First-principles data

tetragonal BeMg$_{3}$S$_{4}$ (I$\bar{4}$2m) by HSE06 → theoretical minimum direct band gap 4.534 eV
rhombohedral Sr$_{3}$Be$_{3}$Sb$_{2}$AsH$_{3}$ (R3) by HSE06 → volume per atom 18.1 Å³ per atom
MgGeP2O8 (C2/m), +1% uniaxial strain along [001] by r2SCAN → volume per atom 10.5 Å³ per atom
Ba2MgS3 (P-3m1), on the lattice of Sr2MgS3 by PET-OMat-S (machine-learned potential) (remark: without LO-TO splitting) → highest optical phonon frequency at Γ 317 cm-1
Ca2ZrSnN4 (P2/m) by HSE12s → m$_{e}$* 0.40 mₑ
tetragonal AgFeSe$_{2}$ (I$\bar{4}$2d), fixed AgFeS$_{2}$ cell by PBEsol (remark: without LO-TO splitting) → highest optical phonon frequency at Γ 361 cm-1
NaCd2InBr6 (R3) by r2SCAN → theoretical VBM–CBM gap 1.36 eV
monoclinic PoCl (C2/m) by HLE17 (remark: doubtful) → m$_{e}$* 0.29 mₑ
tetragonal Hf$_{3}$NbC$_{2}$N$_{2}$ (P4mm) by MACE-MPA-0 (machine-learned potential) → E$_{f}$ -1.26 eV atom⁻¹
trigonal Y$_{3}$SbBi$_{2}$ (P$\bar{3}$m1) by r2SCAN (remark: without LO-TO splitting) → highest optical phonon frequency at Γ 177 cm-1
orthorhombic CuAl$_{2}$ (Cmcm), fixed RhAl$_{2}$ cell by r2SCAN+SOC → D(E) averaged from about 0.2 eV below to about 0.2 eV above E$_{F}$ 0.358 states/eV per atom
triclinic MgBi$_{4}$O$_{8}$ (P$\bar{1}$), +2% isotropic strain within the (001) plane by HSE06 → volume per atom 15.7 Å³ per atom
half-Heusler HfCoBi by r2SCAN → m$_{e}$* 1.38 mₑ
rhombohedral CsNaLiSb (R3m) by PET-OMAD-S+D3(BJ) (machine-learned potential) → elastic tensor component C$_{44}$ 1.39 GPa, polycrystalline Poisson's ratio ν (Hill average) 0.317
monoclinic KMgBO$_{3}$ (C2/c) by r2SCAN (remark: without LO-TO splitting) → highest optical phonon frequency at Γ 1285 cm-1
tetragonal La$_{2}$ScSnN (P4/mmm), fixed La$_{2}$YSnN cell by AM05 → theoretical VBM–CBM gap 0.00 eV
cubic MgAu$_{3}$B (Pm$\bar{3}$m) by LAK → volume per atom 17.5 Å³ per atom
trigonal Ge$_{2}$Y$_{2}$S$_{5}$ (P$\bar{3}$m1) by LDA (VWN) → m$_{e}$* 0.30 mₑ
rhombohedral Mg$_{2}$NBr (R$\bar{3}$m) by TASK → m$_{e}$* 0.27 mₑ
tetragonal AuCuAl$_{2}$Se$_{4}$ (I$\bar{4}$) by r2SCAN → directionally averaged hole effective mass (harmonic mean) 0.470 mₑ
In3Al2Ga2SbAs6 (Cm) by r2SCAN → ρ 5.080 g/cc, nearest-neighbor distance averaged over all atoms 2.513 angstrom, unit-cell edge length a 18.28 angstrom, b lattice parameter 4.184 angstrom, lattice parameter c 10.21 angstrom, conventional unit-cell parameter β 111.9 deg
tetragonal CdNbPd$_{2}$ (P4/mmm) by SevenNet-0 (machine-learned potential) → volume per atom 17.2 Å³ per atom
trigonal InGaNAs (P3m1) by rSCAN (remark: doubtful: it includes the strain energy of another functional's geometry) → E$_{f}$ -0.12 eV atom⁻¹
cubic TiPdCuGa (F$\bar{4}$3m) by HSE12s → volume per atom 14.2 Å³ per atom